Calculated properties

| compound | symmetry | functional | remark | result |
|---|---|---|---|---|
| orthorhombic Cl4 S1 Se3 Y4 | Fmm2, No. 42 | r2SCAN+D3(BJ) | without LO-TO splitting | highest-frequency Γ mode without LO–TO splitting 281 cm^-1 |
| tetragonal C3 Ge2 Si5 | I-4m2, No. 119 | MGGAC | - | DOS within ~0.2 eV of E_F 0.155 states/eV per atom |